Ca3Mn2CoRu3P6 (space group F222)
functional: PET-OMat-S (machine-learned potential)
incompressibility: 84 GPa

Zr2InGa2 (space group P4/mbm, no. 127)
functional: HSE06
incompressibility: 115 GPa

LaRhSn3 (space group I4mm, no. 107)
functional: PET-MAD-S 1.6 (machine-learned potential)
incompressibility: 72 GPa

Ba2SH2 (space group P-3m1, no. 164)
functional: r2SCAN
incompressibility: 36 GPa

Ba3ZrFe2O9 (space group P-3m1)
functional: PBEsol
incompressibility: 156 GPa

Y3Ag2PdSi2Ge (space group Amm2)
functional: PET-OMat-S (machine-learned potential)
incompressibility: 89 GPa

In2AlGaSe3Te (space group Pm, no. 6)
functional: rev-vdW-DF2
incompressibility: 25 GPa

CrFe2Rh (space group I4/mmm, no. 139)
functional: PBEsol
remark: doubtful
incompressibility: 128 GPa

Co3Pt (space group I4/mmm, no. 139)
functional: MEAM (force field)
incompressibility: 212 GPa

Sr2PbF6 (space group Immm, no. 71)
functional: PET-MAD-S 1.6 (machine-learned potential)
incompressibility: 74 GPa

WFePt2 (space group P4/mmm)
functional: PBEsol
incompressibility: 267 GPa

ScCoTiSi2 (space group C2/m, no. 12)
functional: PBEsol
incompressibility: 150 GPa

Sr2Ir2CuSi3 (space group Amm2, no. 38)
functional: PBEsol
incompressibility: 113 GPa

TiWMoAl (space group F-43m)
functional: EAM (force field)
incompressibility: 161 GPa

Ta2Mo (space group P-3m1, no. 164)
functional: MACE-MPA-0 (machine-learned potential)
incompressibility: 244 GPa

ZnAlGaSeTe3 (space group P1, no. 1)
functional: PBEsol
incompressibility: 36 GPa

MgSc2Hf (space group R-3m, no. 166)
functional: PBEsol
incompressibility: 59 GPa

Rb4CaCdSn2 (space group C2/m)
functional: PET-OMAD-S (machine-learned potential)
incompressibility: 12 GPa

Ca2Cu3Ge (space group P63/mmc, no. 194)
functional: PBEsol
incompressibility: 77 GPa

SrZnSi (space group P-6m2)
functional: PBEsol
incompressibility: 56 GPa

HfSn4SSe9 (space group Cm, no. 8)
functional: PET-MAD-S 1.6+D3(BJ) (machine-learned potential)
incompressibility: 34 GPa

TiMnCoGe (space group F-43m)
functional: SevenNet-0 (machine-learned potential)
incompressibility: 163 GPa

ZrTi6SnSi3 (space group R3m, no. 160)
functional: PET-OMAD-S (machine-learned potential)
incompressibility: 127 GPa

Sc2Zn3In3 (space group Pmmm)
functional: HSE06
incompressibility: 73 GPa